DFT results

low-cristobalite SiO$_{2}$ (101) facet terminated by single silanols at 4.9/nm², C atom (in C10H23MoN3; bonded to 3 H and C; one of 6 alike) of the adsorbed product of the step O-Mo(NtBu)2(NMe2)* + O → O-Mo(NtBu)2(NMeCH2)* + OH (earlier: Mo(NtBu)2(NMe2)2 binds at O-H and loses NMe2 as HNMe2), coverage 0.61 per nm² by r2SCAN ΔSCF on r2SCAN+rVV10 geometries (remark: its lab check passed, but had no case like this; the product may have lower forms) => BE(C 1s) relative to E$_{vac}$ of the surface prior to adsorption (single-line experimental calibration) 289.91 eV
hydroxylated monoclinic HfO$_{2}$($\bar{1}$11) surface (2.3 terminal OH/nm², 2.3 bridging OH/nm²), C atom (in C6H15HfN2; bonded to 3 H and C; C-C 1.53 Å) of the adsorbed product of the step O-Hf(NEtMe)3* → O-Hf(NEtMe)(NMeCHMe)* + HNEtMe (earlier: Hf(NEtMe)4 binds at O-H and loses NEtMe as HNEtMe), coverage 0.76 per nm² by r2SCAN ΔSCF on r2SCAN+rVV10 geometries (remark: its lab check passed, but had no case like this; the product may have lower forms) => BE(C 1s) relative to E$_{vac}$ of the surface prior to adsorption (single-line experimental calibration) 290.43 eV
O-covered Mo(110) (0.50 ML, threefold sites, 2×1), C atom (bonded to 3 H and Si; one of 2 alike) of intact adsorbed SiMe2(NMe2)2, coverage 0.89 per nm² by PBEsol ΔSCF on r2SCAN+rVV10 geometries (remark: its lab check passed, but had no case like this; the hole is probably overscreened in this small cell) => C 1s core-electron binding energy (CEBE) from E$_{F}$ on a scale anchored to one measured line 284.01 eV
Ir(111), with a quarter layer of O in fcc hollows (2×2), C atom (in CO; bonded to O, and to Ir of the surface) of reacted CoCp(CO)2 (split into C6H5CoO (on Ir) and CO (on Ir)), coverage 0.98 per nm² by PBEsol ΔSCF on r2SCAN+rVV10 geometries (remark: its lab check passed, but had no case like this; other products may be lower) => C 1s core-electron binding energy (CEBE) from E$_{F}$ on a scale anchored to one measured line 286.20 eV